{"compound": "Ge4Se14Y5", "space_group": "C2/m", "system": "(001)-oriented surface", "method": "r2SCAN", "vacuum work function [eV]": 6.51}
{"compound": "Ba2Sr(O2)3", "space_group": "C2/m", "method": "HSE06", "calculated energy band gap [eV]": 3.96}